Simulation summary

DFT-r2SCAN gives a Ga atom (bonded to 4 O; 3.57 Å from the defect) at interstitial H (charge -1; as H on metal; nearest metals Zn at 1.7 Å, Zn at 2.0 Å, In at 2.4 Å, In at 2.8 Å and Ga at 3.6 Å) in amorphous InGaZnO_x (In/Ga/Zn molar ratio 2/3/1) (remark: not checked against measurements; a learned potential made the glass; usually not the lowest form at this charge; includes a lasting rearrangement of the glass; without the cell's charged background, about 0.2 eV higher per unit of positive charge; with the core hole its sign may differ) an initial-state Ga 1s core-level binding energy shift relative to the Ga average in the defect-free film of -0.26 eV and a ΔE_B(Ga 1s, initial state) with respect to the same site in the defect-free cell of -0.08 eV.
DFT-HSE06 gives C_O + H near the interface of amorphous HfO2 on amorphous In3GaZn2O8 (6.4 Å into the amorphous In3GaZn2O8 from interface 2) (remark: one site in one model; the passivant doesn't stay bonded at the defect; this method missed its lab check) an A_iso(C-13) at the site of maximum spin density, q = +6 of 496.0 MHz.